- zinc-blende SiC, sheared by +2.4% between the [001] and [110] axes: r2SCAN hole conductivity effective mass (directional harmonic mean) 0.498 m0, strain energy 4.849 meV/atom, shear component of the stress tensor 6.266 GPa; vs measured: unstrained SiC (3C, F-43m): hole mass 0.45 m_e
- BiY3O4Se2 (Amm2), -0.5% isotropic strain within the (010) plane: r2SCAN a 5.397 Å, lattice parameter b 5.443 Å, cell parameter along the c axis 12.04 Å, density 6.547 g cm⁻³, nearest-neighbor distance averaged over all atoms 2.429 Å, distance from yttrium to the closest atom in its first coordination shell 2.223 Å
- Ag2ReCl6 (R-3), -2.4% isotropic strain within the (0001) plane: HSE06@PBE highest spin moment of any atom 2.124 μ_B
- MnZnO2 (P4mm): rev-vdW-DF2 V/N 12 Å3/atom